Calculated properties

When K2Nb3Cl9 [C2/m] is calculated with r²SCAN+rVV10, the average QTAIM charge of K is 0.87 e, the average QTAIM charge of Nb is 1.39 e and the average QTAIM charge of Cl is -0.66 e. We ran r2SCAN on LaYIn4 [F-43m] and found that its spectral reflectance R(λ) at 450 nm is 51 %, its spectral reflectance R(λ) at 550 nm is 63 %, its spectral reflectance R(λ) at 633 nm is 63 % and its spectral reflectance R(λ) at 650 nm is 61 %. We ran r2SCAN on Ba24Sr5 [Cm] and found that its theoretical energy gap is 0.00 eV. We ran r²SCAN+rVV10 on LaY2P [R-3m] and found that its CIELAB lightness L* is 71, its CIE 1976 a* coordinate is 4, its CIELAB b* is 1 and its C* is 4. When Sr2Mg3Ag2 [C2/m] is calculated with r2SCAN, the DOS at EF is 0.47 per eV per atom. When GaSe2 [P-1] is calculated with r²SCAN+rVV10, the volume per atom is 25.9 Å3/atom. When Pb2Mn(BO3)2 [C2/m] is calculated with r²SCAN+U, the n-type DOS effective mass is 0.52 m_e, the effective DOS Nc (T = 300 K) is 9.5e+18 cm^-3, the energy offset of the next same-spin conduction band is 0.83 eV, the valence-band hole effective mass is 38 m_e, the mh* (DOS) is 21 m_e and the valence-band effective DOS at 300 K is 2.4e+21 cm^-3. When Ba3Yb2O5Te [P4/mmm] is calculated with r²SCAN shifted to the HSE06 gap, the refractive index extrapolated to infinite wavelength is 2.03, the ion-clamped dielectric constant is 4.12, the refractive index n (λ = 589 nm) is 2.10, the optical birefringence (λ → ∞) is 0.026, the 589 nm birefringence is 0.035 and the Abbe number Vd is 15. We ran HSE06 on Ba2TmPaS6 [P21/c] (remark: 4f levels left out) and found that its theoretical direct gap Eg^dir is 3.19 eV, its bandgap calculated with spin–orbit coupling (SOC) is 2.88 eV and its theoretical smallest direct gap including spin–orbit coupling (SOC) is 2.97 eV. We ran r2SCAN on In2(TeO3)3 [Pnma] and found that its principal component of the electric field gradient at the indium site is 4.27 ×10²¹ V/m², its quadrupole asymmetry parameter for indium is 0.92, its magnitude of e²qQ/h at the In site is 79.7 MHz and its highest nuclear quadrupole resonance frequency of indium is 12.3 MHz. We ran r²SCAN+rVV10 on C12H16N4Na [C2/c] and found that its C11 is 17.0 GPa, its C12 is 9.8 GPa, its C13 is 9.9 GPa, its C22 is 18.8 GPa, its C23 is 8.9 GPa and its C33 is 14.2 GPa. We ran HSE06 on NiTi3V2(PO4)6 [R3] and found that its theoretical direct gap Eg^dir is 1.75 eV. When Pb2AuNpO8 [C2/m] is calculated with r2SCAN, the local magnetic moment on Np is 0.91 μ_B. When Tutton salt Cs2Ni(SO4)2·6H2O is calculated with r²SCAN+U, the hull distance is 0.0 meV/atom and the calculated density is 2.90 g/cc. When Sr(HSeO3)2 [P-1] is calculated with r²SCAN+rVV10, the principal component of the electric field gradient at the strontium site is -5.39 ×10²¹ V/m², the quadrupole asymmetry parameter for strontium is 0.57, the magnitude of e²qQ/h at the Sr site is 39.7 MHz and the highest nuclear quadrupole resonance frequency of strontium is 6.44 MHz. We ran r2SCAN on Ti4AuIn [Cmmm] and found that its real part of the dielectric function at 633 nm is -0.39 and its imaginary part of the dielectric function at 633 nm is 25.